Computed values

According to the study of adsorption in HSE06 (starting from r²SCAN's structures), a (0001) slab of AgPt2 [P-3m1] has a sulfur adsorption energy calculated with the HSE06 hybrid functional of -1.216 eV.
According to the study of adsorption in HSE06 (starting from r²SCAN's structures), a (100) slab of lautite (CuAsS) [Pnma] has a sulfur adsorption energy calculated with the HSE06 hybrid functional of 0.77 eV.
According to the study of adsorption in HSE06 (starting from r²SCAN's structures), a (010) slab of MoTaB3 [Cmcm] has a sulfur adsorption energy calculated with the HSE06 hybrid functional of -1.87 eV.
At the the study of adsorption in HSE06 (starting from r²SCAN's structures) level, a (103) slab of Ga5Cu3Nd2 [P-4m2] (remark: on one of two sides that nearly tie) shows a sulfur adsorption energy calculated with the HSE06 hybrid functional of -1.991 eV.
According to the study of adsorption in HSE06 (starting from r²SCAN+rVV10's structures), a (112) slab of SnBeCu2Te4 [I-42m] has a sulfur adsorption energy calculated with the HSE06 hybrid functional of 0.39 eV.
At the the study of adsorption in HSE06 (starting from r²SCAN's structures) level, a (111) slab of AgCu4Sm [F-43m] shows a sulfur adsorption energy calculated with the HSE06 hybrid functional of -2.751 eV.
At the the study of adsorption in HSE06 (starting from r²SCAN+rVV10's structures) level, a (102) slab of Cd3HgTe4 [I-42m] shows a sulfur adsorption energy calculated with the HSE06 hybrid functional of 0.88 eV and an oxygen adsorption energy minus sulfur adsorption energy with the HSE06 hybrid functional of 1.46 eV.
At the the study of adsorption in HSE06 (starting from r²SCAN's structures) level, the (112) surface of LiCu3 [I4/mmm] shows a sulfur adsorption energy calculated with the HSE06 hybrid functional of -1.588 eV.